{"formula": "Sn7Ge4C", "sg": "P3m1", "xc": "PET-OMat-S (machine-learned potential)", "C11 [GPa]": 26.81, "C12 [GPa]": 69.71, "C13 [GPa]": 26.27, "C33 [GPa]": 89.42, "C44 [GPa]": 15.71}
{"formula": "MgZrCoRh", "sg": "P-42m", "case": "at the lattice parameters of MgZrRuRh", "xc": "MACE-MPA-0 (machine-learned potential)", "isotropic shear modulus μ (Hill approximation) [GPa]": 47.88, "isotropic Young's modulus in the Voigt–Reuss–Hill (VRH) scheme [GPa]": 124.1, "C11 [GPa]": 157.3, "C12 [GPa]": 83.62, "C13 [GPa]": 69.16, "C33 [GPa]": 153.8}